Simulation summary

compound; space group; method; theoretical band gap [eV]
calcium metagermanate perovskite; Pnma; HSE; 3.98